Simulation summary

Compound & Symmetry & Method & Result \\
\hline
Li1 Na1 S2 & P6_3/mmc & PBEsol & formation energy -0.86 eV/atom \\
C3 Hf2 N3 Ti4 & Cm & PBEsol & computed bandgap 0.00 eV \\